We ran DFT (LDA) on VLiBr4 (P2/m, no. 10) (all spins aligned parallel) and found that its cell volume per atom is 22.5 Å³ per atom.

We ran GAM on InAuGeS4 (I-4, no. 82) and found that its cell volume per atom is 26.0 Å³ per atom.

When W2MoInSe3 (P21/m, no. 11) is calculated with DFT-r2SCAN, the cell volume per atom is 23.0 Å³ per atom.

When AgPdSc2 (Fm-3m, no. 225) is calculated with HSEsol, the cell volume per atom is 18.5 Å³ per atom.